{"formula": "PaPtFeO6", "sg": "P-31c", "xc": "r2SCAN+U", "energy of formation [eV per atom]": -2.12}
{"formula": "HTB-iron(III) fluoride", "xc": "r2SCAN+U", "energy of formation [eV per atom]": -2.62, "observed": "FeF3 (trigonal, R-3c): formation enthalpy -1042 kJ/mol"}
{"formula": "SnAu7Cu5", "sg": "Imm2", "xc": "r²SCAN", "energy of formation [eV per atom]": 0.01}
{"formula": "TaRh4Pt2", "sg": "P1", "xc": "r²SCAN", "energy of formation [eV per atom]": -0.41}
{"formula": "Ir3NbY2", "sg": "P63/mmc", "xc": "r²SCAN", "energy of formation [eV per atom]": -0.87}
{"formula": "MoMnMg2O6", "sg": "P1", "xc": "r2SCAN+U", "energy of formation [eV per atom]": -2.41}
{"formula": "MnK4As2S8", "sg": "P2/c", "xc": "r2SCAN+rVV10", "energy of formation [eV per atom]": -0.92}
{"formula": "C20H34N2NiO10", "sg": "P-1", "xc": "r2SCAN+rVV10", "energy of formation [eV per atom]": -0.41}
{"formula": "C17H12O3S", "sg": "P21", "xc": "r2SCAN+rVV10", "energy of formation [eV per atom]": -0.14}
{"formula": "NpRb2Br4F2", "sg": "C2/m", "xc": "r2SCAN+U", "energy of formation [eV per atom]": -2.44}
{"formula": "C6H9N5Pd", "sg": "P-1", "xc": "r2SCAN+rVV10", "energy of formation [eV per atom]": -0.08}
{"formula": "Na3NdPm2S6", "sg": "C2/m", "xc": "r²SCAN", "energy of formation [eV per atom]": -2.09}
{"formula": "PuCa2I6", "sg": "C2/m", "xc": "r2SCAN+rVV10", "energy of formation [eV per atom]": -1.68}
{"formula": "CsHIBr", "sg": "Pm", "xc": "r2SCAN+rVV10", "energy of formation [eV per atom]": -1.01}
{"formula": "C11H11FO2", "sg": "P21", "xc": "r2SCAN+rVV10", "energy of formation [eV per atom]": -0.22}
{"formula": "CdC6O4Cl2·3H2O", "sg": "C2/c", "xc": "r2SCAN+rVV10", "energy of formation [eV per atom]": -0.79}